Formula	Space group	Case	Theory	Remark	Vacuum work function [eV]
CuAl2-type Ta2Ni	I4/mcm	(101) surface, ending in Ta over Ni	r2SCAN	-	4.3
ordered Hf₀.₅Zr₀.₅AuGa	P-6m2	(10-11) facet, half a plane of Au termination above Zr	r2SCAN	-	4.0
MgAu2	Cmcm	(001) surface, ending in MgAu2 over MgAu2	r2SCAN	-	4.2
ScZrNi₄Al₂	P-6m2	(10-11) facet, Al termination above Zr	r2SCAN	-	3.7
LaAgSb2	P4/nmm	(001) surface, ending in 2 Sb over La	r²SCAN+rVV10	-	5.4
CaCu₂F₉	P321	(01-11) facet, half a plane of F termination above F and 3 F	r2SCAN	The work function lies outside the usual range, so it may be wrong; The electron affinity lies outside the usual range, so it may be wrong	9.2
Mn₆N	C2/m	(010) facet, half a plane of Mn₂N termination above 2 Mn	r2SCAN	-	3.6
Ca2Pt6B	Fm-3m	(100) surface, ending in Pt4B over Ca2Pt2	r2SCAN	-	5.5
Ca₅Pt₄Au	P4/mmm	(100) facet, 5 Ca termination above Pt₄Au	r2SCAN	-	3.1
CsCl-type MgPd	-	(111) facet, half a plane of Pd termination above Mg	r2SCAN	-	4.0
MnPd₇	Cmmm	(010) facet, 2 Pd termination above MnPd	r2SCAN	-	4.5
ScAg₂Al	Fm-3m	(111) facet, Sc termination above Ag	r2SCAN	-	2.9
Sr₅Sn₃	I4/mcm	(101) facet, Sr termination above Sr and Sn	r2SCAN	-	2.5
NbWB₃	Cmcm	(110) facet, Nb termination above W	r2SCAN	-	4.3
YMgCu₂	P6₃/mmc	(0001) facet, Y termination above Cu	r2SCAN	-	2.6
EuCo₂Al₉	P6/mmm	(11-20) facet, 2 Al termination above 2 Al and EuCo₂Al₃	r2SCAN	-	4.2